Relaxed structures from a DFT study of Al(CH3CH(CH2)CH3)(iPr-amd) adsorbed on Al-terminated Ni2Al3(10-11)

They can include metastable forms and reference structures, such as a clean host or a free molecule. Learned potentials proposed many of the starting structures, and made any amorphous part.

A slab (Al97C12H26N2Ni48), relaxed in rev-vdW-DF2 with the first 80 atoms held:
185
Lattice="14.4624 0 0 -5.5086 13.3723 0 0 0 27.5" pbc="T T F"
Al 3.022 0.398 6
Al 11.372 2.069 6
Al 5.26 3.741 6
Al -0.852 5.412 6
Al 7.498 7.084 6
Al 1.386 8.755 6
Al 9.737 10.427 6
Al 3.625 12.099 6
Al 5.679 1.039 6.107
Al 8.526 1.554 6.054
Al -0.432 2.711 6.107
Al 2.414 3.226 6.054
Al 7.918 4.382 6.107
Al 10.764 4.897 6.054
Al 1.806 6.054 6.107
Al 4.652 6.569 6.054
Al 10.156 7.725 6.107
Al -1.46 8.24 6.054
Al 4.044 9.397 6.107
Al 6.891 9.912 6.054
Al -2.068 11.068 6.107
Al 0.779 11.583 6.054
Al 6.283 12.74 6.107
Al -5.333 13.255 6.054
Ni 1.365 1.507 7.418
Ni 9.716 3.178 7.418
Ni 3.604 4.85 7.418
Ni -2.508 6.521 7.418
Ni 5.842 8.193 7.418
Ni -0.27 9.864 7.418
Ni 8.081 11.536 7.418
Ni 1.969 13.207 7.418
Ni 10.133 0.478 7.528
Ni 4.022 2.149 7.528
Ni 12.372 3.821 7.528
Ni 6.26 5.492 7.528
Ni 0.148 7.164 7.528
Ni 8.498 8.835 7.528
Ni 2.386 10.507 7.528
Ni -3.725 12.178 7.528
Al 5.819 0.945 8.839
Al -0.292 2.617 8.839
Al 8.058 4.288 8.839
Al 1.946 5.96 8.839
Al 10.296 7.631 8.839
Al 4.184 9.303 8.839
Al -1.928 10.974 8.839
Al 6.423 12.646 8.839
Al 2.973 0.43 8.892
Al 8.477 1.587 8.946
Al 11.324 2.102 8.892
Al 2.365 3.258 8.946
Al 5.212 3.773 8.892
Al 10.716 4.929 8.946
Al -0.9 5.445 8.892
Al 4.604 6.601 8.946
Al 7.45 7.116 8.892
Al -1.508 8.273 8.946
Al 1.338 8.788 8.892
Al 6.843 9.944 8.946
Al 9.689 10.459 8.892
Al 0.73 11.616 8.946
Al 3.577 12.131 8.892
Al -5.381 13.287 8.946
Ni 10.275 0.383 10.257
Ni 4.163 2.054 10.257
Ni 12.514 3.726 10.257
Ni 6.402 5.397 10.257
Ni 0.29 7.069 10.257
Ni 8.64 8.74 10.257
Ni 2.529 10.412 10.257
Ni -3.583 12.083 10.257
Ni 12.932 1.025 10.366
Ni 6.82 2.696 10.366
Ni 0.708 4.368 10.366
Ni 9.058 6.04 10.366
Ni 2.946 7.711 10.366
Ni -3.166 9.383 10.366
Ni 5.185 11.054 10.366
Ni -0.927 12.726 10.366
Al 8.6 1.5 11.644
Al 2.467 3.161 11.646
Al 10.838 4.847 11.64
Al -1.372 8.194 11.636
Al 6.969 9.887 11.639
Al 0.858 11.523 11.635
Al 5.8 0.953 11.704
Al 11.268 2.137 11.732
Al 8.014 4.317 11.711
Al 1.915 5.958 11.729
Al 4.735 6.513 11.662
Al 10.28 7.648 11.702
Al 4.175 9.33 11.726
Al -1.968 11.002 11.745
Al -5.233 13.189 11.689
Al 2.942 0.463 11.753
Al -0.352 2.657 11.782
Al 5.159 3.792 11.779
Al -0.936 5.486 11.768
Al 7.411 7.158 11.779
Al 1.314 8.805 11.787
Al 9.647 10.476 11.752
Al 3.533 12.144 11.789
Al 6.366 12.686 11.777
Ni 13.106 0.91 13.148
Ni 6.968 2.587 13.185
Ni 9.603 3.252 13.197
Ni 9.213 5.943 13.186
Ni 3.111 7.599 13.198
Ni -2.961 9.25 13.196
Ni -0.724 12.586 13.198
Ni 1.281 1.524 13.268
Ni 0.882 4.184 13.306
Ni 3.508 4.902 13.299
Ni -2.613 6.573 13.272
Ni 5.755 8.261 13.297
Ni -0.322 9.899 13.281
Ni 5.417 10.963 13.295
Ni 8.033 11.606 13.255
Ni 1.887 13.283 13.277
Al 2.97 0.252 14.423
Al 5.54 1.112 14.444
Al 11.357 2.095 14.355
Al 2.767 2.942 14.375
Al 10.939 4.735 14.442
Al -0.927 5.249 14.445
Al 10.027 7.833 14.44
Al -1.146 7.988 14.403
Al 7.301 9.685 14.355
Al 9.854 10.535 14.424
Al 1.139 11.384 14.399
Al 8.746 1.454 14.458
Al 5.308 3.783 14.498
Al 7.902 4.389 14.495
Al 1.676 6.099 14.469
Al 4.857 6.432 14.463
Al 7.473 7.019 14.497
Al 1.413 8.731 14.516
Al 3.947 9.501 14.462
Al -2.022 11.039 14.538
Al 3.749 12.222 14.487
Al -5.209 13.166 14.636
Al 6.452 12.765 14.732
Al -0.391 2.539 14.761
C 14.069 0.232 16.54
H 6.378 10.365 16.538
N -0.525 1.79 16.649
N 7.093 13.121 16.617
Al 11.964 1.608 16.759
H 1.81 3.486 16.815
H 9.196 2.779 16.969
H -0.415 4.506 17.194
H 10.929 4.572 17.157
H 2.192 1.807 17.296
H -3.919 13.238 17.32
H 7.918 10.493 17.447
C 6.843 10.721 17.475
H 9.442 11.886 17.486
C 1.651 2.714 17.592
H 9.319 5.17 17.646
H 5.46 12.324 17.564
C -4.961 12.981 17.562
C 6.555 12.209 17.686
C 0.15 2.486 17.792
C 10.123 4.463 17.908
C 9.607 3.025 17.973
C -0.519 3.834 18.063
C 10.733 2.022 18.284
H 12.874 3.732 18.291
H 6.391 10.131 18.288
H 10.269 1.043 18.518
H 2.106 3.097 18.519
H -5.141 13.259 18.611
H 0.012 1.863 18.695
H 7.633 3.615 18.712
H -0.036 4.327 18.921
H 10.544 4.773 18.881
H 8.034 1.9 18.984
C 8.449 2.919 18.97
C 6.885 12.596 19.14
H 11.251 2.327 19.214
H 12.492 0.309 19.276
H 7.807 12.117 19.491
H 6.068 12.257 19.795
H 8.791 3.158 19.99

A slab (Al97C12H26N2Ni48), relaxed in rev-vdW-DF2 with the first 80 atoms held:
185
Lattice="14.4624 0 0 -5.5086 13.3723 0 0 0 27.5" pbc="T T F"
Al 3.022 0.398 6
Al 11.372 2.069 6
Al 5.26 3.741 6
Al -0.852 5.412 6
Al 7.498 7.084 6
Al 1.386 8.755 6
Al 9.737 10.427 6
Al 3.625 12.099 6
Al 5.679 1.039 6.107
Al 8.526 1.554 6.054
Al -0.432 2.711 6.107
Al 2.414 3.226 6.054
Al 7.918 4.382 6.107
Al 10.764 4.897 6.054
Al 1.806 6.054 6.107
Al 4.652 6.569 6.054
Al 10.156 7.725 6.107
Al -1.46 8.24 6.054
Al 4.044 9.397 6.107
Al 6.891 9.912 6.054
Al -2.068 11.068 6.107
Al 0.779 11.583 6.054
Al 6.283 12.74 6.107
Al -5.333 13.255 6.054
Ni 1.365 1.507 7.418
Ni 9.716 3.178 7.418
Ni 3.604 4.85 7.418
Ni -2.508 6.521 7.418
Ni 5.842 8.193 7.418
Ni -0.27 9.864 7.418
Ni 8.081 11.536 7.418
Ni 1.969 13.207 7.418
Ni 10.133 0.478 7.528
Ni 4.022 2.149 7.528
Ni 12.372 3.821 7.528
Ni 6.26 5.492 7.528
Ni 0.148 7.164 7.528
Ni 8.498 8.835 7.528
Ni 2.386 10.507 7.528
Ni -3.725 12.178 7.528
Al 5.819 0.945 8.839
Al -0.292 2.617 8.839
Al 8.058 4.288 8.839
Al 1.946 5.96 8.839
Al 10.296 7.631 8.839
Al 4.184 9.303 8.839
Al -1.928 10.974 8.839
Al 6.423 12.646 8.839
Al 2.973 0.43 8.892
Al 8.477 1.587 8.946
Al 11.324 2.102 8.892
Al 2.365 3.258 8.946
Al 5.212 3.773 8.892
Al 10.716 4.929 8.946
Al -0.9 5.445 8.892
Al 4.604 6.601 8.946
Al 7.45 7.116 8.892
Al -1.508 8.273 8.946
Al 1.338 8.788 8.892
Al 6.843 9.944 8.946
Al 9.689 10.459 8.892
Al 0.73 11.616 8.946
Al 3.577 12.131 8.892
Al -5.381 13.287 8.946
Ni 10.275 0.383 10.257
Ni 4.163 2.054 10.257
Ni 12.514 3.726 10.257
Ni 6.402 5.397 10.257
Ni 0.29 7.069 10.257
Ni 8.64 8.74 10.257
Ni 2.529 10.412 10.257
Ni -3.583 12.083 10.257
Ni 12.932 1.025 10.366
Ni 6.82 2.696 10.366
Ni 0.708 4.368 10.366
Ni 9.058 6.04 10.366
Ni 2.946 7.711 10.366
Ni -3.166 9.383 10.366
Ni 5.185 11.054 10.366
Ni -0.927 12.726 10.366
Al 2.502 3.182 11.634
Al 10.845 4.873 11.642
Al 4.726 6.503 11.634
Al 6.967 9.866 11.64
Al 0.833 11.517 11.641
Al -5.26 13.198 11.65
Al 5.79 0.944 11.724
Al 8.608 1.498 11.661
Al -0.308 2.632 11.701
Al 8.047 4.317 11.726
Al 1.905 5.987 11.745
Al -1.361 8.173 11.692
Al 4.163 9.313 11.702
Al 6.379 12.675 11.713
Al 2.933 0.475 11.755
Al 11.284 2.144 11.777
Al 5.189 3.788 11.791
Al -0.94 5.461 11.753
Al 7.395 7.136 11.759
Al 10.242 7.669 11.778
Al 1.307 8.818 11.753
Al 9.64 10.491 11.761
Al -1.983 11.009 11.776
Al 3.522 12.151 11.778
Ni 13.083 0.933 13.179
Ni 6.984 2.585 13.195
Ni 0.915 4.232 13.198
Ni 3.149 7.571 13.196
Ni -2.995 9.268 13.161
Ni 5.331 10.948 13.186
Ni 7.968 11.61 13.204
Ni 1.258 1.555 13.27
Ni 9.629 3.246 13.295
Ni 3.55 4.883 13.283
Ni 9.294 5.948 13.299
Ni -2.549 6.591 13.259
Ni 5.753 8.266 13.264
Ni -0.349 9.875 13.257
Ni -0.754 12.543 13.294
Ni 1.872 13.262 13.295
Al 2.931 0.22 14.421
Al -0.555 2.81 14.443
Al 2.735 2.962 14.397
Al 11.159 4.679 14.366
Al -0.74 5.505 14.425
Al 5.007 6.372 14.4
Al 7.62 7.217 14.43
Al 1.344 8.617 14.425
Al 3.906 9.471 14.442
Al 7.102 9.808 14.443
Al 9.702 10.456 14.424
Al 1.129 11.301 14.365
Al 5.539 1.089 14.457
Al 8.73 1.417 14.461
Al 11.348 2.01 14.493
Al 5.292 3.721 14.524
Al 7.823 4.484 14.462
Al 1.845 6.028 14.534
Al 3.671 12.143 14.493
Al 6.27 12.752 14.498
Al -5.181 13.104 14.476
Al 10.334 7.751 14.733
Al -1.311 8.142 14.655
Al -2.021 10.893 14.728
C -2.001 8.609 16.548
N 10.974 8.112 16.614
N -2.125 10.172 16.605
H 10.418 5.239 16.746
H 0.29 11.817 16.73
Al -4.084 9.982 16.833
H 8.571 6.625 17.025
H -1.706 12.973 17.015
H 7.356 10.528 17.083
H 12.077 5.61 17.282
H 0.609 10.155 17.292
C 11.018 5.724 17.54
C 0.082 11.084 17.534
H -1.074 6.957 17.585
H -0.114 8.414 17.576
C 10.565 7.178 17.716
C -1.143 8.048 17.67
C -1.434 10.922 17.707
H 8.884 12.408 17.747
C 9.039 7.161 17.867
H 8.597 8.164 17.914
H 6.472 11.857 17.878
H -3.121 12.344 17.885
C -2.024 12.331 17.853
C 7.233 11.076 18.036
H 10.828 5.154 18.464
H 0.524 11.499 18.454
C 8.565 11.661 18.507
C 9.639 10.557 18.607
H 10.992 7.565 18.659
H -1.495 8.286 18.69
H -1.618 10.38 18.651
H 8.765 6.625 18.789
H 6.839 10.36 18.778
H -1.651 12.794 18.779
H 9.216 9.707 19.172
H -3.98 10.914 19.225
H 7.616 13.2 19.743
C 8.379 12.411 19.83
H -5.142 12.88 20.154
H 8.061 11.715 20.624

A slab (Al97C12H26N2Ni48), relaxed in rev-vdW-DF2 with the first 80 atoms held:
185
Lattice="14.4624 0 0 -5.5086 13.3723 0 0 0 27.5" pbc="T T F"
Al 3.022 0.398 6
Al 11.372 2.069 6
Al 5.26 3.741 6
Al -0.852 5.412 6
Al 7.498 7.084 6
Al 1.386 8.755 6
Al 9.737 10.427 6
Al 3.625 12.099 6
Al 5.679 1.039 6.107
Al 8.526 1.554 6.054
Al -0.432 2.711 6.107
Al 2.414 3.226 6.054
Al 7.918 4.382 6.107
Al 10.764 4.897 6.054
Al 1.806 6.054 6.107
Al 4.652 6.569 6.054
Al 10.156 7.725 6.107
Al -1.46 8.24 6.054
Al 4.044 9.397 6.107
Al 6.891 9.912 6.054
Al -2.068 11.068 6.107
Al 0.779 11.583 6.054
Al 6.283 12.74 6.107
Al -5.333 13.255 6.054
Ni 1.365 1.507 7.418
Ni 9.716 3.178 7.418
Ni 3.604 4.85 7.418
Ni -2.508 6.521 7.418
Ni 5.842 8.193 7.418
Ni -0.27 9.864 7.418
Ni 8.081 11.536 7.418
Ni 1.969 13.207 7.418
Ni 10.133 0.478 7.528
Ni 4.022 2.149 7.528
Ni 12.372 3.821 7.528
Ni 6.26 5.492 7.528
Ni 0.148 7.164 7.528
Ni 8.498 8.835 7.528
Ni 2.386 10.507 7.528
Ni -3.725 12.178 7.528
Al 5.819 0.945 8.839
Al -0.292 2.617 8.839
Al 8.058 4.288 8.839
Al 1.946 5.96 8.839
Al 10.296 7.631 8.839
Al 4.184 9.303 8.839
Al -1.928 10.974 8.839
Al 6.423 12.646 8.839
Al 2.973 0.43 8.892
Al 8.477 1.587 8.946
Al 11.324 2.102 8.892
Al 2.365 3.258 8.946
Al 5.212 3.773 8.892
Al 10.716 4.929 8.946
Al -0.9 5.445 8.892
Al 4.604 6.601 8.946
Al 7.45 7.116 8.892
Al -1.508 8.273 8.946
Al 1.338 8.788 8.892
Al 6.843 9.944 8.946
Al 9.689 10.459 8.892
Al 0.73 11.616 8.946
Al 3.577 12.131 8.892
Al -5.381 13.287 8.946
Ni 10.275 0.383 10.257
Ni 4.163 2.054 10.257
Ni 12.514 3.726 10.257
Ni 6.402 5.397 10.257
Ni 0.29 7.069 10.257
Ni 8.64 8.74 10.257
Ni 2.529 10.412 10.257
Ni -3.583 12.083 10.257
Ni 12.932 1.025 10.366
Ni 6.82 2.696 10.366
Ni 0.708 4.368 10.366
Ni 9.058 6.04 10.366
Ni 2.946 7.711 10.366
Ni -3.166 9.383 10.366
Ni 5.185 11.054 10.366
Ni -0.927 12.726 10.366
Al 2.502 3.182 11.634
Al 10.846 4.873 11.642
Al 4.727 6.503 11.634
Al 6.968 9.866 11.641
Al 0.833 11.517 11.64
Al -5.259 13.198 11.65
Al 5.791 0.944 11.724
Al 8.608 1.499 11.661
Al -0.308 2.633 11.701
Al 8.047 4.317 11.726
Al 1.905 5.987 11.744
Al -1.361 8.174 11.692
Al 4.164 9.313 11.702
Al 6.38 12.675 11.712
Al 2.933 0.475 11.756
Al 11.284 2.144 11.777
Al 5.189 3.788 11.791
Al -0.94 5.461 11.753
Al 7.395 7.136 11.758
Al 10.242 7.67 11.778
Al 1.307 8.818 11.752
Al 9.641 10.491 11.761
Al -1.983 11.01 11.776
Al 3.523 12.151 11.778
Ni 13.083 0.934 13.178
Ni 6.984 2.586 13.195
Ni 0.915 4.232 13.198
Ni 3.149 7.571 13.195
Ni -2.995 9.269 13.162
Ni 5.332 10.948 13.187
Ni 7.969 11.612 13.205
Ni 1.259 1.556 13.269
Ni 9.629 3.246 13.295
Ni 3.55 4.884 13.283
Ni 9.293 5.949 13.299
Ni -2.55 6.591 13.26
Ni 5.754 8.268 13.265
Ni -0.349 9.874 13.257
Ni -0.753 12.543 13.294
Ni 1.872 13.263 13.295
Al 2.93 0.218 14.421
Al -0.554 2.809 14.444
Al 2.737 2.962 14.396
Al 11.157 4.681 14.368
Al -0.741 5.504 14.426
Al 5.006 6.373 14.4
Al 7.619 7.216 14.429
Al 1.344 8.616 14.424
Al 3.905 9.472 14.442
Al 7.106 9.808 14.444
Al 9.705 10.462 14.425
Al 1.13 11.3 14.363
Al 5.538 1.09 14.456
Al 8.73 1.417 14.461
Al 11.349 2.012 14.493
Al 5.292 3.722 14.524
Al 7.824 4.484 14.463
Al 1.845 6.028 14.534
Al 3.671 12.143 14.493
Al 6.269 12.754 14.496
Al -5.183 13.109 14.476
Al 10.332 7.755 14.733
Al -1.312 8.141 14.654
Al -2.017 10.893 14.728
C -2.001 8.608 16.547
N 10.97 8.121 16.613
N -2.114 10.172 16.606
H 10.387 5.259 16.747
H 0.321 11.797 16.729
Al -4.074 9.997 16.834
H 8.551 6.661 17.031
H -1.669 12.966 17.012
H 7.393 10.689 17.088
H 12.047 5.61 17.295
H 0.622 10.126 17.274
C 10.988 5.736 17.545
C 0.107 11.06 17.527
H -1.089 6.947 17.582
H -0.116 8.396 17.578
C 10.551 7.196 17.718
C -1.149 8.038 17.669
C -1.41 10.914 17.704
H 9.008 12.48 17.779
C 9.025 7.197 17.87
H 8.594 8.206 17.91
H 6.572 12.043 17.907
C -1.985 12.328 17.853
H -3.081 12.352 17.898
C 7.296 11.225 18.051
H 0.557 11.461 18.448
H 10.784 5.169 18.468
C 8.654 11.739 18.529
H -1.597 10.373 18.649
C 9.673 10.584 18.614
H 10.982 7.58 18.66
H -1.5 8.277 18.689
H 8.744 6.671 18.795
H 6.87 10.516 18.781
H -1.597 12.789 18.775
H 9.208 9.749 19.168
H -3.928 10.891 19.236
H 7.782 13.305 19.788
C 8.506 12.478 19.862
H -4.993 12.898 20.192
H 8.155 11.788 20.647

A slab (Al97C12H26N2Ni48), relaxed in rev-vdW-DF2 with the first 80 atoms held:
185
Lattice="14.4624 0 0 -5.5086 13.3723 0 0 0 27.5" pbc="T T F"
Al 3.022 0.398 6
Al 11.372 2.069 6
Al 5.26 3.741 6
Al -0.852 5.412 6
Al 7.498 7.084 6
Al 1.386 8.755 6
Al 9.737 10.427 6
Al 3.625 12.099 6
Al 5.679 1.039 6.107
Al 8.526 1.554 6.054
Al -0.432 2.711 6.107
Al 2.414 3.226 6.054
Al 7.918 4.382 6.107
Al 10.764 4.897 6.054
Al 1.806 6.054 6.107
Al 4.652 6.569 6.054
Al 10.156 7.725 6.107
Al -1.46 8.24 6.054
Al 4.044 9.397 6.107
Al 6.891 9.912 6.054
Al -2.068 11.068 6.107
Al 0.779 11.583 6.054
Al 6.283 12.74 6.107
Al -5.333 13.255 6.054
Ni 1.365 1.507 7.418
Ni 9.716 3.178 7.418
Ni 3.604 4.85 7.418
Ni -2.508 6.521 7.418
Ni 5.842 8.193 7.418
Ni -0.27 9.864 7.418
Ni 8.081 11.536 7.418
Ni 1.969 13.207 7.418
Ni 10.133 0.478 7.528
Ni 4.022 2.149 7.528
Ni 12.372 3.821 7.528
Ni 6.26 5.492 7.528
Ni 0.148 7.164 7.528
Ni 8.498 8.835 7.528
Ni 2.386 10.507 7.528
Ni -3.725 12.178 7.528
Al 5.819 0.945 8.839
Al -0.292 2.617 8.839
Al 8.058 4.288 8.839
Al 1.946 5.96 8.839
Al 10.296 7.631 8.839
Al 4.184 9.303 8.839
Al -1.928 10.974 8.839
Al 6.423 12.646 8.839
Al 2.973 0.43 8.892
Al 8.477 1.587 8.946
Al 11.324 2.102 8.892
Al 2.365 3.258 8.946
Al 5.212 3.773 8.892
Al 10.716 4.929 8.946
Al -0.9 5.445 8.892
Al 4.604 6.601 8.946
Al 7.45 7.116 8.892
Al -1.508 8.273 8.946
Al 1.338 8.788 8.892
Al 6.843 9.944 8.946
Al 9.689 10.459 8.892
Al 0.73 11.616 8.946
Al 3.577 12.131 8.892
Al -5.381 13.287 8.946
Ni 10.275 0.383 10.257
Ni 4.163 2.054 10.257
Ni 12.514 3.726 10.257
Ni 6.402 5.397 10.257
Ni 0.29 7.069 10.257
Ni 8.64 8.74 10.257
Ni 2.529 10.412 10.257
Ni -3.583 12.083 10.257
Ni 12.932 1.025 10.366
Ni 6.82 2.696 10.366
Ni 0.708 4.368 10.366
Ni 9.058 6.04 10.366
Ni 2.946 7.711 10.366
Ni -3.166 9.383 10.366
Ni 5.185 11.054 10.366
Ni -0.927 12.726 10.366
Al 8.602 1.501 11.638
Al 4.729 6.516 11.648
Al -1.383 8.192 11.638
Al 6.967 9.86 11.647
Al 0.877 11.516 11.638
Al 2.926 0.463 11.741
Al 5.797 0.97 11.711
Al 2.495 3.144 11.705
Al 8.029 4.305 11.707
Al 10.845 4.844 11.666
Al 1.94 5.95 11.702
Al 10.272 7.652 11.707
Al 4.148 9.328 11.741
Al -1.967 10.991 11.723
Al 6.431 12.653 11.698
Al -5.226 13.211 11.704
Al 11.268 2.124 11.756
Al -0.339 2.649 11.755
Al 5.164 3.811 11.767
Al -0.942 5.488 11.758
Al 7.415 7.14 11.787
Al 1.306 8.795 11.783
Al 9.632 10.488 11.764
Al 3.556 12.158 11.783
Ni -0.732 12.595 13.12
Ni 13.102 0.944 13.214
Ni 1.287 1.558 13.211
Ni 7 2.565 13.206
Ni 0.85 4.24 13.218
Ni 9.205 5.942 13.201
Ni 3.129 7.584 13.215
Ni -2.972 9.269 13.211
Ni 5.372 10.932 13.216
Ni 9.605 3.257 13.264
Ni 3.458 4.858 13.342
Ni -2.623 6.594 13.266
Ni 5.77 8.242 13.287
Ni -0.336 9.902 13.271
Ni 8.015 11.666 13.337
Ni 1.905 13.255 13.273
Al 3.065 0.355 14.389
Al 8.873 1.34 14.402
Al 11.435 2.19 14.428
Al 5.153 3.592 14.439
Al 7.762 4.441 14.449
Al -0.938 5.31 14.431
Al 1.628 6.142 14.401
Al 4.942 6.32 14.401
Al 10.036 7.855 14.446
Al -1.131 8.002 14.404
Al 7.242 9.735 14.396
Al 9.845 10.598 14.432
Al 0.987 11.442 14.438
Al 6.128 12.874 14.392
Al 5.641 1.018 14.479
Al 10.918 4.794 14.489
Al 7.505 7.076 14.517
Al 1.447 8.794 14.498
Al 4.033 9.403 14.52
Al -2.039 11.102 14.513
Al 3.609 12.027 14.497
Al -0.38 2.675 14.662
Al 2.43 3.075 14.742
Al -5.201 13.297 14.736
N 0.433 0.633 16.616
C 0.326 2.197 16.558
N 1.818 2.68 16.623
Al 2.401 0.797 16.818
H 2.377 5.533 16.824
H 6.95 12.386 16.792
H 8.946 11.217 17.046
H 4.234 4.16 17.06
H -0.119 13.223 17.057
H 12.168 0.685 17.328
H 0.742 5.173 17.425
H 12.905 2.402 17.591
H -0.599 3.86 17.572
C 1.809 5.037 17.633
C 7.179 13.127 17.581
C -0.528 2.771 17.676
C 8.699 13.271 17.733
C 2.251 3.574 17.753
H -1.885 11.599 17.787
H 4.22 2.571 17.853
C 3.78 3.576 17.877
H -4.096 11.829 17.918
H 0.577 11.814 17.905
C 9.27 11.856 17.883
C -0.068 12.7 18.03
C -1.466 12.321 18.522
H 6.744 12.735 18.514
C 3.132 0.192 18.587
H 2.048 5.578 18.562
H 5.934 0.009 18.744
H -0.051 0.446 18.67
H -0.174 2.55 18.698
H 1.837 3.158 18.689
H 4.072 4.053 18.825
H 8.89 11.401 18.811
H 3.685 1.002 19.095
H -3.243 13.358 19.242
H -0.733 10.71 19.813
C -1.381 11.6 19.87
H -2.377 11.275 20.209
H -0.968 12.272 20.64
